First-principles data

amorphous SnO2-SiO2-ZnO-In2O3 (30.9 mol% SiO2, 15.5 mol% ZnO and 3.1 mol% In2O3, balance SnO2)
functional: r2SCAN+rVV10
remark: a learned potential made the glass
density: 5.120 g/cc
modulus of elasticity: 91.4 GPa
average cation coordination: 4.96
mean bond length ⟨d⟩: 1.948 Å
formation energy: -2.08 eV atom⁻¹

(SrO)0.462(Ta2O5)0.183(ZrO2)0.355 glass
functional: DFT (r2SCAN)
remark: a learned potential made the glass
static k value: 17.6

Si72N16H12 glass (density 2.440 g/cm³)
functional: r2SCAN with HSE06's shift
remark: a learned potential made the glass; this method failed a lab check: refractive index
n at 633 nm: 3.643

non-crystalline Fe46Co21Si14B19 (at.%)
functional: DFT (r2SCAN)
remark: a learned potential made the glass
density: 7.077 g/cc
average coordination number Z: 11.9
mean bond length ⟨d⟩: 2.444 Å
formation energy: -0.0725 eV atom⁻¹

amorphous Hf70Al24La6 oxide
functional: r2SCAN with HSE06's shift
remark: a learned potential made the glass
calculated Eg (Tauc): 5.69 eV
n at 633 nm: 2.000

Ge33As12Se55 glass (at.%)
functional: DFT (r2SCAN)
remark: a learned potential made the glass
static k value: 12.6

(Ta2O5)0.77(ZrO2)0.23 glass
functional: r2SCAN+rVV10
remark: a learned potential made the glass
density: 7.261 g/cc
mean bond length ⟨d⟩: 1.978 Å
formation energy: -3.09 eV atom⁻¹

(SnO2)0.718(Ga2O3)0.205(Al2O3)0.077 glass
functional: DFT (r2SCAN)
remark: a learned potential made the glass
static k value: 13.7

(ZrO2)0.79(BaO)0.21 glass
functional: r2SCAN+rVV10
remark: a learned potential made the glass
density: 5.386 g/cc
modulus of elasticity: 109 GPa
average cation coordination: 6.57
mean bond length ⟨d⟩: 2.297 Å
formation energy: -3.61 eV atom⁻¹

Si16Sb20Se64 glass (at.%)
functional: r2SCAN with HSE06's shift
remark: a learned potential made the glass; this method failed a lab check: Tauc gap, between like materials
calculated Eg (Tauc): 1.80 eV

amorphous Hf66Ti20Zr8Si6 oxide
functional: r2SCAN+rVV10
remark: a learned potential made the glass
density: 7.771 g/cc
modulus of elasticity: 141 GPa
average cation coordination: 6.24
mean bond length ⟨d⟩: 2.064 Å
formation energy: -3.59 eV atom⁻¹

Ga19Ge14Te67 glass (at.%)
functional: r2SCAN+rVV10
remark: a learned potential made the glass
density: 5.392 g/cc
modulus of elasticity: 24.4 GPa
average coordination number Z: 2.89
mean bond length ⟨d⟩: 2.684 Å
formation energy: -0.109 eV atom⁻¹

(SiO2)0.667(P2O5)0.187(Al2O3)0.147 glass
functional: r2SCAN with HSE06's shift
remark: a learned potential made the glass
calculated Eg (Tauc): 7.29 eV
n at 633 nm: 1.472

Ge26As20Sb16Te38 glass (at.%)
functional: r2SCAN+rVV10
remark: a learned potential made the glass
density: 5.567 g/cc
modulus of elasticity: 27.9 GPa
average coordination number Z: 2.94
mean bond length ⟨d⟩: 2.675 Å
formation energy: 0.0717 eV atom⁻¹

amorphous In0.82Zn0.13Si0.05O1.46
functional: r2SCAN+rVV10
remark: a learned potential made the glass
density: 6.573 g/cc
modulus of elasticity: 108 GPa
average cation coordination: 5.41
mean bond length ⟨d⟩: 2.128 Å
formation energy: -1.83 eV atom⁻¹

Ag6Ge11Te60Se23 glass (at.%)
functional: r2SCAN with HSE06's shift
remark: a learned potential made the glass
n at 1550 nm: 4.293